Calculated properties

Compound & Space group & System & Method & Remark & Result & measured \\
\hline
Y6In2C & Fm-3m & Si substituting for C, 1 in 4 & r²SCAN & - & substitution energy E_sub 1.8 eV & - \\
TiFeAl2 & F-43m, #216 & - & HSE & - & calculated bandgap 1.2 eV & - \\
ZnTe & Pmmn & (010) surface, 13.2 Å film & BEEF-vdW & - & calculated bandgap 1.4 eV & bulk ZnTe (cubic, F-43m): band gap = 2.26 eV (300 K) \\
InAl3P3As & Cm, #8 & (010) surface plane, 4.0 Å thick layer & N12-SX & - & valence band maximum below the vacuum level 6.2 eV & - \\
Y2RhGa3 & P63/mmc, #194 & - & r²SCAN+rVV10 & - & average volume per atom 18 Å3/atom & - \\
BaSrMnO4 & I4mm, #107 & Y replacing Sr, site fraction 1/4 & r²SCAN & - & calculated maximum gap around the Fermi energy 0.547 eV; calculated HOMO-LUMO gap 0.000 eV & - \\
SrRhNiGa2 & I-4m2, #119 & (100) surface plane, 4.1 Å thick layer & GGA-PBEsol & - & work function 3.6 eV & - \\
BaMg2AgSi & I4mm & neutral Si-on-Ag antisite, 25-atom cell & r²SCAN+SOC & - & average DOS within approximately ±0.4 eV of the Fermi level 0.358 states/eV per atom & - \\
RhAsTe & Pca21 & - & PET-OMAD-S+D3(BJ) (machine-learned potential) & - & lowest optical phonon frequency at Γ (imaginary shown as negative) 94.22 cm⁻¹ & - \\
MgAlGaO4 & Imma & - & SG4 & - & bulk modulus K 184 GPa & - \\
CsMgTlTe2 & C2/m, #12 & - & GGA-PBEsol & - & G_H 7.01 GPa; Hill-averaged Young's modulus 18.04 GPa; Voigt-Reuss-Hill Poisson ratio ν_VRH 0.286; longitudinal wave velocity of the polycrystalline aggregate 2.111 km/s; shear sound speed (polycrystalline) 1.156 km/s & - \\
CuCrO2 & Cmcm, #63 & Cd replacing Cu, site fraction 1/8 & DD-PBE0 & doubtful & total spin moment per cell 0.500 μ_B; highest spin magnetic moment among all atomic sites 2.761 μ_B & - \\
Ba2MgZn3Si4 & P-4m2, #115 & Li replacing Zn (4-fold site), site fraction 1/12 & r²SCAN+SOC & - & average DOS within approximately ±0.4 eV of the Fermi level 0.261 states/eV per atom & - \\
Ba2GaSi3 & Fmmm, #69 & - & OFR2 & - & average DOS within approximately ±0.4 eV of the Fermi level 0.485 states/eV per atom & - \\
RuCo4Al2Si3 & Amm2, #38 & - & PBEsol+DMFT & - & largest screened d-shell local moment in the paramagnetic phase 0.338 μ_B; largest instantaneous d-electron local moment 1.371 μ_B; quasiparticle mass renormalization 1.534 & - \\
LiMnF4 & P21/c, #14 & (001) surface plane, 13.1 Å thick layer & HSE & - & magnetic moment 0.7 Bohr magnetons per atom & - \\